First-principles data

Within DFT-HSE06, a (100)-oriented Hf₂Te₃ surface (space group P2₁/m) (thickness t = 13.9 Å) (remark: doubtful) is found to have a calculated minimum direct band gap of 0.347 eV. a (101̄0)-oriented Mg₃Ir₂PtIn₃ surface (space group P6̄2m) (thickness t = 19.7 Å) was studied in DFT-r2SCAN, where its density of states within about 0.2 eV of the Fermi energy equals 0.389 states/eV per atom.